Computed values

Task: estimate the DFT (r2SCAN) result for Pb2Lu2O7 (space group Fd-3m).
Answer: bulk modulus 164 GPa

Q: What does r2SCAN+rVV10 give for LiNbO3-type ZnSnO3 (space group R3c)?
A: The bulk modulus is 199 GPa.

Q: What does DFT (r2SCAN) give for Ba8Ta7O24 (space group P3m1)?
A: The bulk modulus is 130 GPa.

Q: What does DFT (r2SCAN) give for Ho2GaSe (space group Cmcm)?
A: The bulk modulus is 82 GPa.

Q: What does DFT (r2SCAN) give for L12 TiIr3 (space group Pm-3m)?
A: The bulk modulus is 320 GPa.

Q: What does DFT (r2SCAN) give for Hf4FeN2 (space group Cmcm)?
A: The bulk modulus is 196 GPa.

Q: What does DFT (r2SCAN) give for Ti8CN3 (space group Cmmm)?
A: The bulk modulus is 211 GPa.

Task: estimate the r2SCAN+rVV10 result for Hg2Ge2As3P (space group C2).
Answer: bulk modulus 67 GPa

Q: What does r2SCAN+rVV10 give for wurtz-stannite Cu2CdSiSe4?
A: The bulk modulus is 70 GPa.

Task: estimate the r2SCAN+D4 result for Cd(C5H3O2N2)(N3) (space group P21/c).
Answer: bulk modulus 16 GPa

Task: estimate the DFT (r2SCAN) result for Dy3GaO6 (space group Cmc21).
Answer: bulk modulus 157 GPa

Q: What does DFT (r2SCAN) give for Mg2InTaO6 (space group R3)?
A: The bulk modulus is 169 GPa.

Task: estimate the DFT (r2SCAN) result for MgTi4N5 (space group I4/m).
Answer: bulk modulus 272 GPa

Task: estimate the DFT (r2SCAN) result for Ti3MoGa2 (space group P-3m1).
Answer: bulk modulus 153 GPa

Q: What does DFT (r2SCAN) give for C-type GaP3O9?
A: The bulk modulus is 66 GPa.

Task: estimate the DFT (r2SCAN) result for Ni6Ge2B (space group P-62m).
Answer: bulk modulus 209 GPa